DFT results

Crystal & Symmetry & Method & Calculated band-gap energy [eV] \\
\hline
BeGe$_{3}$N$_{3}$F$_{5}$ & P-31m & DD-RSH-CAM with spin-orbit coupling & 3.91 \\